Simulation summary

A surface N atom (bonded to 3 Ti, and to Al of the adsorbate; level with the adsorbate-free surface's top heavy atom) beside the adsorbed product of the step N-H* + AlMe3 → N-AlMe2* + CH4 on TiN(111), with a full layer of NH in the places of the next N (coverage 1.08 per nm²) was studied in RPBE ΔSCF on r2SCAN+rVV10 geometries (remark: its lab check passed, but had no case like this; an idealized termination; the product may have lower forms), where its N 1s core-level binding energy relative to EF (calibrated against one experimental peak) equals 395.90 eV and its N 1s BE shift from the substrate signal equals -1.32 eV.
Within RPBE ΔSCF on r2SCAN+rVV10 geometries, an N atom (in a molecule with no bond to the surface; bonded to H and 2 Si) of intact adsorbed SiMe3(NHSiMe3) on clean Ir(111) surface (adsorbate coverage of 0.98 per nm²) (remark: its lab check passed, but had no case like this; at best metastable, as a reacted form is lower) is found to have a N 1s core-level binding energy relative to EF (calibrated against one experimental peak) of 396.77 eV.
An N atom (bonded to 2 C and Ta, and to Zr of the surface; one of 2 alike) of intact adsorbed Ta(NMe2)5 on ZrO2(-111) (monoclinic, clean surface) (adsorbate coverage of 0.75 per nm²) was studied in r2SCAN ΔSCF on r2SCAN+rVV10 geometries (remark: its lab check passed, but had no case like this; partly dissociated, with a bond stretched by over 18%), where its N 1s BE (vs. E_vac of the adsorbate-free surface, one-point calibration to experiment) equals 402.64 eV.
Within r2SCAN ΔSCF, an N atom (bonded to 5 Ti at 2.04 to 2.22 Å; 3.7 Å from the defect's centre; in the electrode's outer plane) at La on Si's site (2.9 Å into the amorphous SiO2 from the electrode's outer plane) in a stack of TiN(001)–amorphous SiO2–TiN(001) junction with O added at an areal density of 1.7 nm⁻² (remark: atoms' shifts narrowly missed their lab check; one small model of the interface; atoms move off their sites) is found to have a Fermi-level-referenced N 1s binding energy (calibrated with one measured line) of 396.65 eV and a N 1s core-level shift relative to the mean binding energy inside the defect-free electrode of -0.58 eV.